Simulation summary

OH-bearing amorphous InGaZnO₄ in reconstructed form, with HF added at 5.2 per nm², recoil ejection of F from the surface, PKA: F with 1 F–Zn bond to the surface, depth from topmost atom: 0.69 Å, E_PKA = 6.383 eV, direction: outward normal, cell: 1.16 nm², temperature: 0 K, one trajectory by r²SCAN molecular dynamics (remark: the fragment may still share charge with the slab where its flight was stopped; a learned potential made the glass) → magnetization integrated over the atomic spheres of the F at 6.78 fs 0.00 Bohr magnetons, magnetization integrated over the atomic spheres of the F at 13.95 fs 0.00 Bohr magnetons, magnetization integrated over the atomic spheres of the F at 20.32 fs 0.00 Bohr magnetons, magnetization integrated over the atomic spheres of the F at 28.45 fs 0.00 Bohr magnetons, magnetization integrated over the atomic spheres of the F at 37.25 fs 0.00 Bohr magnetons, magnetization integrated over the atomic spheres of the F at 46.25 fs 0.21 Bohr magnetons
surface obtained by adding 3.1 HF units per nm² to clean Ge(100) with p(2×2) dimer buckling, recoil ejection of F from the surface, single trajectory, topmost F bonded to 1 surface Ge atom and given 5.242 eV of kinetic energy along the outward normal, 1.28 nm² supercell, T = 0 K by r²SCAN molecular dynamics → magnetization integrated over the atomic spheres of the F at 7.74 fs 0.00 Bohr magnetons, magnetization integrated over the atomic spheres of the F at 16.64 fs 0.00 Bohr magnetons, magnetization integrated over the atomic spheres of the F at 27.14 fs 0.36 Bohr magnetons, magnetization integrated over the atomic spheres of the F at 40.64 fs 0.48 Bohr magnetons, magnetization integrated over the atomic spheres of the F at 57.14 fs 0.54 Bohr magnetons